DFT results

Task: estimate the HSE06@PBE result for a neutral hydrogen vacancy (site 2 of 3) in CsLiH<sub>4</sub>SO<sub>5</sub> [#8] (24-atom supercell).
Answer: calculated widest DOS gap near the Fermi level E<sub>F</sub> 4.588 eV, calculated gap between the highest occupied and lowest unoccupied levels 1.089 eV, total magnetic moment per cell 1 Bohr magnetons and highest spin magnetic moment among all atomic sites 0.161 Bohr magnetons

Q: What does AM05 give for a neutral aluminum vacancy (site 2 of 3) in InAl<sub>5</sub>N<sub>6</sub> [#146] (24-atom supercell)?
A: The calculated widest DOS gap near the Fermi level E<sub>F</sub> is 2.449 eV and the calculated gap between the highest occupied and lowest unoccupied levels is 0.000 eV.

Q: What does HSE06@PBE give for MgZnSi<sub>2</sub>N<sub>4</sub> [#4]?
A: The calculated widest DOS gap near the Fermi level E<sub>F</sub> is 5.152 eV and the calculated gap between the highest occupied and lowest unoccupied levels is 5.152 eV.

Task: estimate the r²SCAN+D3(BJ) result for Si substituting for As (next to 1 B) in Al2BAs3 [P3m1] (1 in 12).
Answer: calculated widest DOS gap near the Fermi level E<sub>F</sub> 0.266 eV and calculated gap between the highest occupied and lowest unoccupied levels 0.000 eV